Computed values

Br-substituted a-HfO₂ that started with 6.7 OH per nm², with 3.3 Br per nm² replacing OH, recoil ejection of Hf from the surface, kick along the outward normal to Hf, 5 Hf-O and 2 Hf-Br bonds to the surface, 3.55 Å below the highest atom, 1.19 nm² cell at 0 K, one trajectory at 22.43 eV recoil / r2SCAN molecular dynamics (remark: may be off, as the trajectory didn't conserve energy well; a learned potential made the glass) / potential energy gain after 11.8 fs 2.48 eV / potential energy gain after 22.3 fs 5.47 eV / potential energy gain after 35.8 fs 8.13 eV / potential energy gain after 49.3 fs 9.34 eV / potential energy gain after 64.64 fs 8.92 eV / potential energy gain after 80.17 fs 10.35 eV
initially bare Si(100), with buckled dimers (p(2×2)), after adding 13.5 F per nm², one impact of a neutral 25 eV Xe atom, incident along the normal, aimed at a point 0.1 Å from the highest Si atom, on a line that passes 1.30 Å from F 0.8 Å above the top and 1.50 Å from F 0.6 Å above the top, slab at 0 K, depths below the host's highest atom, negative above it / r2SCAN molecular dynamics (remark: one trajectory, not a mean) / potential energy gain after 88.8 fs 13.86 eV / potential energy gain after 130.3 fs 15.29 eV / potential energy gain after 213.8 fs 15.27 eV / potential energy gain after 340.7 fs 11.62 eV / potential energy gain after 466.7 fs 10.39 eV / potential energy gain after 550.7 fs 8.94 eV
initially clean Cu(111) surface with H at a coverage of 1.5 × 10¹⁴ cm⁻², recoil ejection of Cu from the surface, out-of-plane outward kick to Cu, recoil energy 4.851 eV, surface bonds 9 Cu-Cu and 1 Cu-H, 0.96 Å below the highest atom, 0.66 nm² cell, T 0 K, one MD run / r2SCAN molecular dynamics / potential energy gain after 13.99 fs 0.32 eV / potential energy gain after 27.19 fs 0.86 eV / potential energy gain after 42.59 fs 1.61 eV / potential energy gain after 60.19 fs 2.48 eV / potential energy gain after 82.19 fs 3.35 eV / potential energy gain after 108.59 fs 3.96 eV